Simulation summary

crystal	symmetry	theory	remark	result
RuPt2Ni2Si4	P3m1, trigonal	RPBE	-	DOS within ~0.2 eV of E_F 0.438 states/eV per atom
ordered Ba0.5Sr0.5MnO3	P-6m2, hexagonal	PBE0	not the ground state	calculated energy band gap 3.47 eV